DFT results

Q: What does r²SCAN give for GdCo₉Si₂ (space group I4₁/amd)?
A: The field gradient Vzz (Gd) is 3.75 ×10²¹ V/m², the field gradient's asymmetry (Gd) is 0.00, the quadrupole coupling size (Gd) is 115 MHz, the highest NQR line (Gd) is 57.6 MHz, the field gradient Vzz (Si) is 2.27 ×10²¹ V/m² and the field gradient's asymmetry (Si) is 0.45.

Task: estimate the r²SCAN result for AgNiSe₂ (space group P6₃/mmc).
Answer: field gradient Vzz (Ag) -17.3 ×10²¹ V/m², field gradient's asymmetry (Ag) 0.00, field gradient Vzz (Ni) 2.54 ×10²¹ V/m², field gradient's asymmetry (Ni) 0.00, quadrupole coupling size (Ni) 9.94 MHz and highest NQR line (Ni) 4.97 MHz

Task: estimate the r²SCAN result for Mg₅AgZn₂ (space group I4/mcm).
Answer: field gradient Vzz (Ag) 2.41 ×10²¹ V/m², field gradient's asymmetry (Ag) 0.00, field gradient Vzz (Zn) -3.71 ×10²¹ V/m², field gradient's asymmetry (Zn) 0.02, quadrupole coupling size (Zn) 10.9 MHz and highest NQR line (Zn) 3.28 MHz

Q: What does r²SCAN give for Au₃SnSb₂ (space group I4/mmm)?
A: The field gradient Vzz (Sn) is 10.7 ×10²¹ V/m², the field gradient's asymmetry (Sn) is 0.00, the field gradient Vzz (Sb) is -8.83 ×10²¹ V/m², the field gradient's asymmetry (Sb) is 0.00, the quadrupole coupling size (Sb) is 116 MHz and the highest NQR line (Sb) is 34.8 MHz.